DFT results

ordered Sn₀.₅Ge₀.₅Si₂N₄ (Pm), uniaxial [100] strain of -0.5% / DFT (r2SCAN) / a 7.784 Å / unit-cell parameter b 3.015 Å / c 7.911 Å / theoretical density 4.255 g/cc / average nearest-neighbour interatomic distance 1.757 Å / minimum first-shell coordination distance d_min of Sn 1.942 Å
SrAlB₂O₆ (R-3), at 8 GPa / DFT-LDA / volume per atom 9.6 Å^3/atom